the aqueous cleavage of the Si-O bond of Si(OH)3-OSi(OH)3 (a cluster model of SiO2) by water (helped by H3PO4) (3 further explicit waters, etchant at 1 mol/L, associative path) was studied in LC-ωPBE-D3(BJ)/SMD//B3LYP-D4 (remark: this method missed its lab check; a lower path may exist), where its Gibbs energy barrier at 25 °C (largest rise from the reactants or any minimum reached first) equals 90.0 kJ/mol and its log10 of the Eyring rate per bond in s⁻¹ (25 °C, 1 mol/L of etchant) equals -3.0.
Within ωB97M-V/C-PCM//B3LYP-D4, aqueous-phase Si–C scission by F⁻ in the Si(CH2SiH3)(OH)2-CH2SiH3 cluster model of SiC or SiCO (3 further explicit waters, etchant at 1 mol/L, associative path) (remark: this method missed its lab check; the change with temperature is unreliable) is found to have a log10 of the Eyring rate per bond in s⁻¹ (80 °C, 1 mol/L of etchant) of -8.5.
the oxidative addition step Rh(acac)(CO) (g) + CH3CH2I (g) → Rh(C2H5)(acac)I(CO) (g) (acac: acetylacetonate) was studied in ωB97X-D3(BJ), where its activation entropy at 298 K and 1 bar (from separated reactants, singlet path) equals -182.4 J/(mol K) and its zero-point contribution to the activation enthalpy (from separated reactants, singlet path) equals -0.3 kJ/mol.
gaseous C2F6 (name: hexafluoroethane) was studied in B2GP-PLYP-D3(BJ)//ωB97X-D3(BJ) (remark: not checked against measurements; the ion is at best metastable), where its adiabatic electron affinity (the anion is much stretched) equals -0.91 eV and its anion vertical detachment energy (the anion is much stretched) equals 2.70 eV.